DFT results

CsPo (Pbam, No. 55), under biaxial strain of +3% in the (001) plane, other dimensions fixed
functional: r²SCAN
electron band mass: 0.79 mₑ

ordered Hf$_{1.5}$Ti$_{1.5}$Ru$_{2}$Ir (P4/mmm, No. 123)
functional: r²SCAN
calculated density: 12.83 g/cm3
average nearest-neighbour interatomic distance: 2.731 Å
a-axis length: 4.495 Å
c: 9.403 Å
average distance from the Ti site to its 8 nearest neighbors: 2.740 Å

Y$_{2}$WMoGe$_{2}$C (Cm, No. 8), under uniaxial strain of -1.5% in the [001] direction
functional: MGGAC
calculated E$_{g}$: 0.00 eV

BaYPdNiO$_{5}$ (P4mm, No. 99)
functional: r²SCAN
a-axis length: 3.904 Å
c: 7.605 Å
calculated density: 6.752 g/cm3
average nearest-neighbour interatomic distance: 2.095 Å
shortest bond length from Ba to its first coordination sphere: 2.762 Å
largest Ba–ligand distance in the first coordination shell: 2.992 Å

NbCoSe$_{2}$ (P$\bar{4}$m2, No. 115), (001)-plane biaxial strain: +1.2%
functional: rVV10+SOC
D(E) averaged from about 0.2 eV below to about 0.2 eV above E$_{F}$: 0.777 states/eV per atom
maximum site-projected spin moment: 0.730 μ_B
maximum on-site orbital magnetic moment (absolute value): 0.029 μ_B

In$_{3}$NP$_{2}$ (P3m1, No. 156), (0001)-plane biaxial strain: -0.8%
functional: SevenNet-l3i5 (machine-learned potential)
cell volume per atom: 22.1 Å³ per atom

KH$_{2}$PO$_{3}$Se (Cm, No. 8)
functional: GW (G0W0@PBE)
calculated minimum direct band gap: 6.618 eV

plutonium dodecaboride (Fm$\bar{3}$m, No. 225), under uniaxial strain of +2% in the [001] direction
functional: PBEsol
total magnetic moment per atom: 0.32 Bohr magnetons per atom

CaGaSn (P6$_{3}$/mmc, No. 194)
functional: SevenNet-l3i5 (machine-learned potential)
ΔH$_{f}$: -0.50 eV atom⁻¹

RhAl$_{2}$Cu$_{2}$ (P4/m, No. 83), (001)-plane biaxial strain: -1%
functional: mBEEF
remark: doubtful: it relaxed to a cell whose proportions differ from the given one's by over 8%
cell volume per atom: 12.6 Å³ per atom

ordered Hf$_{1.5}$Zr$_{0.5}$CS (P$\bar{6}$m2, No. 187), P$\bar{6}$m2 chemical order, 15% hetero-pairs
functional: PBEsol
cell volume per atom: 14.6 Å³ per atom

HfZrAl (P63/mmc)
functional: r²SCAN
elastic tensor component C$_{33}$: 202.6 GPa
elastic tensor component C$_{44}$: 68.03 GPa
Poisson's ratio (Hill): 0.264
v$_{L}$ (polycrystal): 4.911 km/s
aggregate shear-wave velocity V$_{S}$: 2.780 km/s
Debye temperature from elastic wave velocities: 338.2 K